hybrid DFT (HSE06) predicts that ScZr₂Fe in P4mm has a DOS within ~0.4 eV of EF of 0.568 states/eV per atom.

DFT (LDA) gives a neutral Ti interstitial in Ti6FeIn2 in P-62m (27-atom cell) a DOS within ~0.4 eV of EF of 1.206 states/eV per atom.

DFT (PBEsol) gives MnPd4Zn3 in Pmmm a DOS within ~0.4 eV of EF of 0.280 states/eV per atom, a spin polarization P close to the Fermi level of -20.55 %, a modulus of rigidity (Hill average) of 61.43 GPa, an isotropic Young's modulus in the Voigt–Reuss–Hill (VRH) scheme of 163.9 GPa, a highest spin magnetic moment among all atomic sites of 3.955 μB and a ν (Hill average) of 0.334.

DFT (r2SCAN) predicts that Ti₈C₃N₂ in C2/m has a DOS within ~0.4 eV of EF of 0.462 states/eV per atom.

r2SCAN+D3(BJ) gives AgZn₇Ga₄ in P3̄m1 a DOS within ~0.4 eV of EF of 0.286 states/eV per atom.

SCAN+rVV10 gives NbMoWSSe₅ in Cm a DOS within ~0.4 eV of EF of 0.340 states/eV per atom.

DFT (r2SCAN) predicts that Y₃Zn₂Al₇ in C2/m has a DOS within ~0.4 eV of EF of 0.333 states/eV per atom.

DFT (PBEsol) gives the Cs_Ba defect in BaZn₂GaP in I4mm (1 in 5) a DOS within ~0.4 eV of EF of 0.213 states/eV per atom.

DFT (PBEsol) gives Ag₂In₃Sn₃ in C222 a DOS within ~0.4 eV of EF of 0.386 states/eV per atom.

r2SCAN-L predicts that a neutral Sn-on-Pd antisite in Sr5Pd2Sn in Fmmm (32-atom cell) has a DOS within ~0.4 eV of EF of 0.549 states/eV per atom.

rev-vdW-DF2 gives La₃RhAl₃Sn₂ in P31m a DOS within ~0.4 eV of EF of 0.468 states/eV per atom.

hybrid DFT (HSE06) predicts that the Mn_Cu defect in Mg₆LaCu₂ in P4/mmm (12.5% Mn) (remark: doubtful: the k-mesh, or the interpolation on it, may be too coarse) has a DOS within ~0.4 eV of EF of 0.443 states/eV per atom and a spin polarization P close to the Fermi level of -0.12 %.

optB88-vdW gives Sc₃GaO in P6₃/mmc a DOS within ~0.4 eV of EF of 0.808 states/eV per atom.

hybrid DFT (HSE06) predicts that the Zn_Ge defect in Ca₃Ru₄Ge₄ in I4̄3m (1 in 12) has a DOS within ~0.4 eV of EF of 0.383 states/eV per atom.

DFT (LDA) gives the V_Sn[0] defect in SnSb₃ in Pmm2 (32-atom cell) a DOS within ~0.4 eV of EF of 0.405 states/eV per atom.

r2SCAN+SOC predicts that the V_Cu[0] defect in BaCu₂Si in R3̄m (32-atom cell) has a DOS within ~0.4 eV of EF of 0.407 states/eV per atom.